DFT results

HSE06-D3(BJ)//r2SCAN+rVV10 gives the etch step *AlF + *NH + HF(g) → *AlF-F + *NH-H (HF splitting its H-F bond over AlF and NH) on AlN(10-10) surface passivated with one fluorine atom on every top-layer aluminum and one hydrogen atom on every top-layer nitrogen (0.93 nm² cell) (remark: not checked against measurements) an activation barrier (from the adsorbed state) of 1.82 eV, a transition-state energy (relative to the separated reactants) of 1.34 eV and a reverse barrier of 0.33 eV.
DD-PBE0 gives a V_O filled by one H in amorphous Ga-Zn-O, Ga:Zn = 1:1 (mean over sites, Fermi level at the conduction band minimum, against ½O2 and ½H2) (remark: a learned potential made the glass; not checked against measurements; some of its traps are shallow in r2SCAN, and may ionise in a larger cell) a formation energy (charge -1) of 3.81 eV.